GaAlO3 (R3c, #161) by HSE06 => magnetic moment 0.0 μB/atom
BeGeAs2 (Pca21) by r2SCAN => magnetic moment 0.0 μB/atom
BiMg3Al5Te9 (P1, #1) by r²SCAN+rVV10 => magnetic moment 0.0 μB/atom
lithium cesium tungstate (Cc, #9) by r2SCAN => magnetic moment 0.0 μB/atom